Calculated properties

formula; system; theory; remark; core-level W 4f7/2 binding energy (from the Fermi level, calibrated to one measured line) [eV]; core-level W 4f7/2 binding-energy shift (relative to the substrate's own line) [eV]
bare W(110) surface; "surface W atom (bonded to 10 W, and to N of the adsorbate; 0.1 Å above the adsorbate-free surface's top heavy atom) beside intact adsorbed BuNH2, coverage 0.88 per nm²"; PBEsol ΔSCF on r²SCAN+rVV10 geometries; its lab check passed, but had no case like this; 31.32; -0.07